DFT results

Si-Si cleavage by HF2⁻(aq) in SiGe modeled as the Si(GeH3)2(OH)-SiH3 cluster (3 added explicit waters, c(etchant) = 1 mol/L, associative path instead of the lowest path located) was studied in ωB97M-V/SMD//B3LYP-D4 (remark: this method missed its lab check), where its Δ‡G at 25 °C (greatest increase from the reactants or any preceding local minimum) equals 76.2 kJ/mol.
Within r2SCAN-D4/SMD//B3LYP-D4, H2O2-induced Zr–N bond breaking without O–O dissociation at an oxidized zirconium nitride surface in water (cluster model: Zr(OH)3-NHZr(OH)3) (extra explicit waters: 3, etchant: 1 M, path: new group binds to the metal first) (remark: this method missed its lab check; the metal has fewer neighbors than in many solids, so may react far more easily than its film; the metal may hold too few waters; ωB97M-V's barriers on metals are below measured ones; forms with a further bridge, which can be much lower, were left out) is found to have a Δ‡G at 25 °C (greatest increase from the reactants or any preceding local minimum) of 47.4 kJ/mol and a common logarithm of the transition-state theory (TST) rate per bond per second in 1 molar etchant at 25 °C of 4.5.
the aqueous cleavage of the In-As bond of InCl2(H2O)-AsH2 (a cluster model of InAs) by HBr (3 further explicit waters, etchant at 1 mol/L, its parts already together, a path on which the metal first binds the new group) was studied in LC-ωPBE-D3(BJ)/SMD//B3LYP-D4 (remark: this method missed its lab check; the metal has fewer neighbors than in many solids, so may react far more easily than its film; the metal may hold too few waters; ωB97M-V's barriers on metals are below measured ones), where its Δ‡G at 25 °C (greatest increase from the reactants or any preceding local minimum) equals 36.8 kJ/mol and its log10 of the reaction rate per bond in 1/s from the Eyring equation at 25 °C with the preassociated etchant complex at 1 M equals 6.3.
aqueous-phase scission of the hafnium–oxygen bond in Hf(OH)3-OHf(OH)3 (a molecular model for HfO2) by the OH⁻ ion (hydrolysis reaction, 4 additional explicit waters, etchant concentration 1 mol/L) was studied in LC-ωPBE-D3(BJ)/SMD//B3LYP-D4 (remark: this method missed its lab check; the metal has fewer neighbors than in many solids, so may react far more easily than its film; the metal may hold too few waters; ωB97M-V's barriers on metals are below measured ones; forms with a further bridge, which can be much lower, were left out), where its Δ‡G at 25 °C (greatest increase from the reactants or any preceding local minimum) equals 54.3 kJ/mol and its common logarithm of the transition-state theory (TST) rate per bond per second in 1 molar etchant at 25 °C equals 3.3.
Within ωB97M-V/C-PCM//B3LYP-D4, the reaction Si(SiH3)F2-SiH3 + OH⁻ (Si-Si cleavage, aqueous, Si cluster model) (3 added explicit waters, c(etchant) = 1 mol/L, associative path instead of the lowest path located) (remark: this method missed its lab check) is found to have a Δ‡G at 25 °C (greatest increase from the reactants or any preceding local minimum) of 41.7 kJ/mol.
the aqueous cleavage of the In-Sb bond of InCl2(H2O)-SbH2 (a cluster model of InSb) by OH⁻ (3 further explicit waters, etchant at 1 mol/L, hydrolysis) was studied in ωB97M-V/C-PCM//B3LYP-D4 (remark: this method missed its lab check; the metal has fewer neighbors than in many solids, so may react far more easily than its film; the metal may hold too few waters; ωB97M-V's barriers on metals are below measured ones), where its Δ‡G at 25 °C (greatest increase from the reactants or any preceding local minimum) equals 109.0 kJ/mol and its common logarithm of the transition-state theory (TST) rate per bond per second in 1 molar etchant at 25 °C equals -6.3.
the aqueous cleavage of the Si-Si bond of SiH3-SiH3 (a cluster model of silicon) by HO2⁻ (keeping its O-O bond) (3 additional explicit water molecules, 1 M etchant, associative mechanism) was studied in r2SCAN-D4/SMD//B3LYP-D4 (remark: this method missed its lab check), where its Δ‡G at 25 °C (greatest increase from the reactants or any preceding local minimum) equals 59.9 kJ/mol and its common logarithm of the transition-state theory (TST) rate per bond per second in 1 molar etchant at 25 °C equals 2.3.
the cleavage of the Si–Si bond in the Si cluster model SiH2(OH)-SiH2SiH3 by HF in water (3 added explicit waters, c(etchant) = 1 mol/L, associative path instead of the lowest path located) was studied in ωB97M-V/C-PCM//B3LYP-D4 (remark: this method missed its lab check), where its Δ‡G at 25 °C (greatest increase from the reactants or any preceding local minimum) equals 88.4 kJ/mol.
Within r2SCAN-D4/SMD//B3LYP-D4, the aqueous cleavage of the Si-N bond of Si(NH2)2F-NHSiH3 (a cluster model of silicon nitride) by acid hydrolysis with H3O⁺ (1 further explicit water, etchant at 1 mol/L, associative path) (remark: this method missed its lab check; probably overstates the barrier, as another protonated group would leave first; with so few waters the separated reactants lie too high, so the etchant seems too reactive; ωB97M-V's Si-N barriers are far below those from measured etch rates) is found to have a Δ‡G at 25 °C (greatest increase from the reactants or any preceding local minimum) of 66.1 kJ/mol and a common logarithm of the transition-state theory (TST) rate per bond per second in 1 molar etchant at 25 °C of 1.2.
Within PBE0-D3(BJ)/SMD//B3LYP-D4, the aqueous cleavage of the Si-O bond of SiF2-O in the ring SiF2O(SiH2O)4 (a cluster model of SiO2) by OH⁻ (3 additional explicit water molecules, 1 M etchant, associative mechanism) (remark: this method missed its lab check) is found to have a Δ‡G at 25 °C (greatest increase from the reactants or any preceding local minimum) of 56.1 kJ/mol and a common logarithm of the transition-state theory (TST) rate per bond per second in 1 molar etchant at 25 °C of 3.0.
the aqueous cleavage of the Si-N bond of Si(NH2)3-NH2 (a cluster model of silicon nitride) by HF with H3PO4 (3 further explicit waters, etchant at 1 mol/L, its parts already together, an alternative to the lowest path found, associative path) was studied in r2SCAN-D4/SMD//B3LYP-D4 (remark: this method missed its lab check; ωB97M-V's Si-N barriers are far below those from measured etch rates), where its Δ‡G at 25 °C (greatest increase from the reactants or any preceding local minimum) equals 109.3 kJ/mol.
the H3PO4-facilitated rupture of the Si–N linkage Si(OH)2-NH by H2O in a cyclic Si(OH)2NH(SiH2NH)2 cluster model of silicon nitride under aqueous conditions (with 3 extra explicit solvent waters and 1 molar etchant, a second alternative (associative) to the lowest-lying pathway found) was studied in ωB97M-V/C-PCM//B3LYP-D4 (remark: this method missed its lab check; ωB97M-V's Si-N barriers are far below those from measured etch rates), where its Δ‡G at 25 °C (greatest increase from the reactants or any preceding local minimum) equals 46.3 kJ/mol.
Within ωB97M-V/SMD//B3LYP-D4, H3PO4-assisted hydrolysis of the Si–O bond in Si(OSiH3)(CH3)2-OSiH3 (a low-k organosilicate cluster model) in aqueous solution (direct mechanism with no adduct intermediate, 3 additional explicit waters, etchant concentration 1 mol/L) (remark: this method missed its lab check) is found to have a Δ‡G at 25 °C (greatest increase from the reactants or any preceding local minimum) of 102.8 kJ/mol, a common logarithm of the transition-state theory (TST) rate per bond per second in 1 molar etchant at 25 °C of -5.2 and a log10 of the dilute-limit bimolecular TST rate constant per bond in M⁻¹ s⁻¹ at 25 °C of -5.2.
the aqueous cleavage of the Si-O bond of Si(OSiH3)2(SiH3)-OSiH3 (a cluster model of silicon's native oxide) by F⁻ (3 additional explicit water molecules, 1 M etchant, associative mechanism) was studied in ωB97M-V/SMD//B3LYP-D4 (remark: this method missed its lab check), where its Δ‡G at 25 °C (greatest increase from the reactants or any preceding local minimum) equals 68.5 kJ/mol, its common logarithm of the transition-state theory (TST) rate per bond per second in 1 molar etchant at 25 °C equals 0.8 and its log10 of the dilute-limit bimolecular TST rate constant per bond in M⁻¹ s⁻¹ at 25 °C equals 0.8.
Within PBE0-D3(BJ)/SMD//B3LYP-D4, the cleavage of the Ga–O bond of the gallium silicate cluster model Ga(OH)2(H2O)-OSi(OH)3 by HF2⁻ in water (extra explicit waters: 3, etchant: 1 M, path: new group binds to the metal first) (remark: this method missed its lab check; the metal has fewer neighbors than in many solids, so may react far more easily than its film; the metal may hold too few waters; ωB97M-V's barriers on metals are below measured ones; forms with a further bridge, which can be much lower, were left out) is found to have a Δ‡G at 25 °C (greatest increase from the reactants or any preceding local minimum) of 37.0 kJ/mol and a common logarithm of the transition-state theory (TST) rate per bond per second in 1 molar etchant at 25 °C of 6.3.
Within r2SCAN-D4/SMD//B3LYP-D4, the aqueous cleavage of the In-O bond of In(OH)2(H2O)-OGa(OH)2(H2O) (a cluster model of an oxide of In, Ga, Zn or Sn, such as IGZO or ITO) by HF2⁻ (extra explicit waters: 3, etchant: 1 M, path: new group binds to the metal first) (remark: this method missed its lab check; the metal has fewer neighbors than in many solids, so may react far more easily than its film; the metal may hold too few waters; ωB97M-V's barriers on metals are below measured ones; forms with a further bridge, which can be much lower, were left out) is found to have a Δ‡G at 25 °C (greatest increase from the reactants or any preceding local minimum) of 40.0 kJ/mol and a common logarithm of the transition-state theory (TST) rate per bond per second in 1 molar etchant at 25 °C of 5.8.
the aqueous oxidation of the Si-Si bond of SiH2(OH)-SiH2BH3⁻ (a cluster model of boron-doped silicon) by HO2⁻ (reactants plus 3 explicit H2O, etchant conc. 1 M, multistep oxidative route) was studied in LC-ωPBE-D3(BJ)/SMD//B3LYP-D4 (remark: this method missed its lab check; continuum solvation is poor at so high a charge), where its Δ‡G at 25 °C (greatest increase from the reactants or any preceding local minimum) equals 78.3 kJ/mol and its common logarithm of the transition-state theory (TST) rate per bond per second in 1 molar etchant at 25 °C equals -0.9.
the oxidative attack of aqueous ClO⁻ on the Si–Ge bond of the Si(GeH3)(OH)2–GeH3 cluster model of SiGe (reactants plus 3 explicit H2O, etchant conc. 1 M, multistep oxidative route) was studied in PBE0-D3(BJ)/SMD//B3LYP-D4 (remark: this method missed its lab check; ωB97M-V's barriers for Ge and SiGe are far above those from measured etch rates), where its Δ‡G at 25 °C (greatest increase from the reactants or any preceding local minimum) equals 45.0 kJ/mol and its common logarithm of the transition-state theory (TST) rate per bond per second in 1 molar etchant at 25 °C equals 4.9.
the aqueous cleavage of the Si-O bond of Si(OH)F2-OH by OH⁻ (3 added explicit waters, c(etchant) = 1 mol/L, associative path instead of the lowest path located) was studied in LC-ωPBE-D3(BJ)/SMD//B3LYP-D4 (remark: this method missed its lab check), where its Δ‡G at 25 °C (greatest increase from the reactants or any preceding local minimum) equals 74.5 kJ/mol.
the hydrolytic cleavage of the Si–F bond in Si(OH)3-F in liquid water (3 additional explicit water molecules, pure water, associative pathway, not the lowest one found) was studied in PBE0-D3(BJ)/SMD//B3LYP-D4 (remark: this method missed its lab check), where its Δ‡G at 25 °C (greatest increase from the reactants or any preceding local minimum) equals 76.4 kJ/mol.
Within LC-ωPBE-D3(BJ)/SMD//B3LYP-D4, the aqueous cleavage of the Si-O bond of Si(CH3)2-O in the ring Si(CH3)2O(SiH2O)2 (a cluster model of a low-k organosilicate) by F⁻ (3 additional explicit water molecules, 1 M etchant, associative mechanism) (remark: this method missed its lab check) is found to have a Δ‡G at 25 °C (greatest increase from the reactants or any preceding local minimum) of 74.7 kJ/mol and a common logarithm of the transition-state theory (TST) rate per bond per second in 1 molar etchant at 25 °C of -0.3.
the aqueous cleavage of the Si-O bond of SiF2-O in the ring SiF2O(SiH2O)4 (a cluster model of SiO2) by acid hydrolysis with H3O⁺ (3 additional explicit water molecules, 1 M etchant, associative mechanism) was studied in r2SCAN-D4/SMD//B3LYP-D4 (remark: this method missed its lab check; probably too high, as the hydronium must stay beside the bond), where its Δ‡G at 25 °C (greatest increase from the reactants or any preceding local minimum) equals 74.8 kJ/mol and its common logarithm of the transition-state theory (TST) rate per bond per second in 1 molar etchant at 25 °C equals -0.3.
Si-Ge bond breaking by HF(aq) in SiGe modeled as a SiH2(GeH3)-GeH3 cluster (3 added explicit waters, c(etchant) = 1 mol/L, associative path instead of the lowest path located) was studied in PBE0-D3(BJ)/SMD//B3LYP-D4 (remark: this method missed its lab check; ωB97M-V's barriers for Ge and SiGe are far above those from measured etch rates), where its Δ‡G at 25 °C (greatest increase from the reactants or any preceding local minimum) equals 101.7 kJ/mol.
aqueous-phase scission of the germanium–silicon bond in Ge(SiH3)(OH)2-SiH3 (a molecular model for SiGe) by the HF2⁻ ion (1 further explicit water, etchant at 1 mol/L, associative path) was studied in ωB97M-V/C-PCM//B3LYP-D4 (remark: this method missed its lab check; rough, as its top isn't a saddle; with so few waters the separated reactants lie too high, so the etchant seems too reactive; ωB97M-V's barriers for Ge and SiGe are far above those from measured etch rates), where its Δ‡G at 25 °C (greatest increase from the reactants or any preceding local minimum) equals 124.7 kJ/mol and its common logarithm of the transition-state theory (TST) rate per bond per second in 1 molar etchant at 25 °C equals -9.0.
Within LC-ωPBE-D3(BJ)/SMD//B3LYP-D4, H3O⁺-assisted Si–O bond scission by HF in the gallium silicate cluster Si(OH)3-OGa(OH)2(H2O) in water (explicit solvation by 3 extra waters, 1 molar etchant in preassociated form, associative channel, distinct from the lowest channel identified) (remark: this method missed its lab check; the metal has fewer neighbors than in many solids, so may react far more easily than its film; the metal may hold too few waters; forms with a further bridge, which can be much lower, were left out) is found to have a Δ‡G at 25 °C (greatest increase from the reactants or any preceding local minimum) of 54.5 kJ/mol.
ethylenediamine-promoted Si–O bond hydrolysis of the SiO2 cluster model Si(OH)3-OSiH3 in water (3 additional explicit water molecules, 1 M etchant, associative mechanism) was studied in ωB97M-V/SMD//B3LYP-D4 (remark: this method missed its lab check), where its Δ‡G at 25 °C (greatest increase from the reactants or any preceding local minimum) equals 48.8 kJ/mol, its common logarithm of the transition-state theory (TST) rate per bond per second in 1 molar etchant at 25 °C equals 4.2 and its log10 of the dilute-limit bimolecular TST rate constant per bond in M⁻¹ s⁻¹ at 25 °C equals 4.2.
the aqueous cleavage of the As-O bond of As(OH)2-OAs(OH)2 (a cluster model of the native oxide of a III-V compound of As) by H2O2 (keeping its O-O bond) (direct mechanism with no adduct intermediate, 3 additional explicit waters, etchant concentration 1 mol/L) was studied in r2SCAN-D4/SMD//B3LYP-D4 (remark: this method missed its lab check; a lower path may exist), where its Δ‡G at 25 °C (greatest increase from the reactants or any preceding local minimum) equals 62.7 kJ/mol and its common logarithm of the transition-state theory (TST) rate per bond per second in 1 molar etchant at 25 °C equals 1.8.
Within LC-ωPBE-D3(BJ)/SMD//B3LYP-D4, Hf-O bond breaking by H3PO4(aq) in HfO2 modeled as a Hf(OH)2F-OHf(OH)3 cluster (extra explicit waters: 3, etchant: 1 M, path: new group binds to the metal first) (remark: this method missed its lab check; the metal has fewer neighbors than in many solids, so may react far more easily than its film; the metal may hold too few waters; ωB97M-V's barriers on metals are below measured ones; forms with a further bridge, which can be much lower, were left out) is found to have a Δ‡G at 25 °C (greatest increase from the reactants or any preceding local minimum) of 72.5 kJ/mol and a common logarithm of the transition-state theory (TST) rate per bond per second in 1 molar etchant at 25 °C of 0.1.
Within ωB97M-V/SMD//B3LYP-D4, the reaction of Si(OH)3-N(SiH3)2 (SiN cluster model) with liquid water to break the Si-N bond (model with 3 extra explicit waters, reacting associatively in pure water) (remark: this method missed its lab check; ωB97M-V's Si-N barriers are far below those from measured etch rates) is found to have a Δ‡G at 25 °C (greatest increase from the reactants or any preceding local minimum) of 102.1 kJ/mol and a log10 of the pseudo-first-order Eyring rate constant per bond in s⁻¹ at 25 °C in pure water of -5.1.
Within ωB97M-V/C-PCM//B3LYP-D4, the aqueous cleavage of the Si-O bond of Si(CH3)3-OSiH3 (a cluster model of a low-k organosilicate) by NH2OH (by its O) (3 additional explicit water molecules, 1 M etchant, associative mechanism) (remark: this method missed its lab check) is found to have a Δ‡G at 25 °C (greatest increase from the reactants or any preceding local minimum) of 131.9 kJ/mol and a common logarithm of the transition-state theory (TST) rate per bond per second in 1 molar etchant at 25 °C of -10.3.
Within ωB97M-V/SMD//B3LYP-D4, Si-Ge bond breaking by F⁻(aq) in SiGe modeled as a SiH3-GeH3 cluster (3 additional explicit water molecules, 1 M etchant, associative mechanism) (remark: this method missed its lab check; ωB97M-V's barriers for Ge and SiGe are far above those from measured etch rates) is found to have a Δ‡G at 25 °C (greatest increase from the reactants or any preceding local minimum) of 71.6 kJ/mol, a common logarithm of the transition-state theory (TST) rate per bond per second in 1 molar etchant at 25 °C of 0.3 and a log10 of the dilute-limit bimolecular TST rate constant per bond in M⁻¹ s⁻¹ at 25 °C of 0.3.
the H2O2-induced oxidation in water of the Ge–Si linkage in a GeH2(SiH3)–SiH3 cluster representing SiGe (reactants plus 3 explicit H2O, etchant conc. 1 M, multistep oxidative route) was studied in ωB97M-V/C-PCM//B3LYP-D4 (remark: this method missed its lab check; ωB97M-V's barriers for Ge and SiGe are far above those from measured etch rates), where its Δ‡G at 25 °C (greatest increase from the reactants or any preceding local minimum) equals 138.9 kJ/mol and its common logarithm of the transition-state theory (TST) rate per bond per second in 1 molar etchant at 25 °C equals -11.5.